First-principles data

## monoclinic HfO2, interstitial ruthenium (Ru(i)), net spin 0 μB at charge 0 and 1 μB at charge -1, in a metastable form at charge 0
HSE06 results
remark: one charge is never the lowest (negative U)
(0/-) thermodynamic transition level above the valence band edge: 4.46 eV
(0/-) thermodynamic transition level below the conduction band edge: 1.26 eV